DFT results

baddeleyite-type HfO2, Al(Hf) center, charge 0, spin 1/2, about C1 symmetry, nucleus: Hf with 7 O at 2.04 to 2.29 Å, 2.29 Å from the atom with the most spin
functional: r2SCAN on HSE06 geometries
remark: a lower, rearranged state exists; the isotropic part lacks core polarization
isotropic component of the ¹⁷⁷Hf hyperfine tensor: -14.2 MHz
¹⁷⁷Hf anisotropic hyperfine parameter b (A∥ = a + 2b): -0.69 MHz